Simulation summary

formula & method & remark & result \\
\hline
cubic GaSb(111)A on trigonal Ag2BaS2(0001) & r²SCAN+rVV10 with HSE06 band edges & - & valence offset (film less substrate) 1.63 eV; conduction offset (film less substrate) 0.26 eV \\
film of Zr3Si2 on 3C-SiC(100) & r²SCAN with HSE06 band edges & this method failed its lab check & electron barrier 0.74 eV; hole barrier 1.48 eV \\
film of rutile-type IrO2(100) on cubic HfO2(111) & r²SCAN+rVV10 & - & shortest distance across 1.96 Å; interface dipole 0.61 eV \\
interface between RuAl(110) and ZrO2(100) (polar orthorhombic hafnia structure) & r²SCAN+rVV10 with HSE06 band edges & - & electron barrier 1.65 eV \\
P4/nmm WO3(001) on P-43m Cu3VSe4(100) & r²SCAN+rVV10 with HSE06 band edges & - & valence offset (film less substrate) -2.52 eV; conduction offset (film less substrate) -2.55 eV \\
P63/mmc Ti2GaC(0001) on P-4m2 Ga2AsP(100) [zincblende (110)] & r²SCAN+rVV10 & - & shortest distance across 2.41 Å; interface dipole 0.30 eV \\
Zn0.9375Cd0.0625Te/Cd0.0625Mg0.9375Se heterostructure on InP(001) & HSE06 + SOC & - & electron barrier from the first layer into the second -0.475 eV; hole barrier from the first layer into the second 1.867 eV; calculated first layer's gap 1.930 eV; calculated second layer's gap 3.323 eV \\
film of hexagonal WN(0001) on rhombohedral InF3(01-12) & r²SCAN+rVV10 & - & shortest distance across 2.04 Å; interface dipole -0.08 eV \\